Calculated properties

Compound & Symmetry & observed & Theory & Formation energy per atom [eV/atom] \\
\hline
ZrSiO4 & Cmmm, orthorhombic & ZrSiO4 (phase not stated): formation enthalpy -2022.1 kJ/mol, or -3.493 eV/atom (298 K) & PW91 & -2.86 \\